Crystal, Space group, Functional, Remark, Lowest Γ-point phonon frequency excluding acoustic modes (imaginary reported as negative) [cm^-1]
W4C3, R-3m, PET-OMat-S (machine-learned potential), -, 78.57
TiTaWAl, F-43m, PBEsol, -, 148.6
TaPtAl, F-43m, EAM (force field), -, 120.6
Ti5RhCo4, P4/mmm, PBEsol, -, 57.82
Rb3LuF6, C2/m, PET-MAD-S 1.6 (machine-learned potential), -, 31.25
CdIn2GeAs4, I-42m, MACE-MPA-0+D3(BJ) (machine-learned potential), -, 41.56
RbBa2TaO5, Immm, MACE-MPA-0 (machine-learned potential), -, -77.60
YZr5Zn6, Immm, PET-MAD-S 1.6 (machine-learned potential), -, 46.01
PtPd3Au2, P4/mmm, EAM (force field), -, 49.54
Ba2BiNbO6, C2/m, PBEsol, -, 61.30
Ga5P4Sb, Cm, SevenNet-0 (machine-learned potential), -, 57.13
Cs2TaBr6, Fm-3m, MACE-MPA-0 (machine-learned potential), -, 28.98
Fe3As, Pm-3m, LDA, doubtful, 130.8
Ni2CuAl5, R3m, MACE-MPA-0 (machine-learned potential), -, 49.44
Ru2Co3Ni, P3m1, PET-OMat-S (machine-learned potential), -, 79.75
VPt5Ni6, Immm, PBEsol, -, 92.32
In2HfO5, Cmcm, PBEsol, -, 74.65
Hf4ZnGa, P4/mcc, PET-OMat-S (machine-learned potential), -, 66.72
La4SSe5, Immm, PBEsol, -, 19.25
WMo2Cr, F-43m, MACE-MPA-0 (machine-learned potential), -, 178.6
Tl2ZrBr6, R-3, rVV10, -, 12.15
Ta4Mo5, I4/mmm, PBEsol, -, 114.7
TiGa2F8, C2/m, PBEsol, -, 48.30
TiAuAl, F-43m, PBEsol, -, 227.8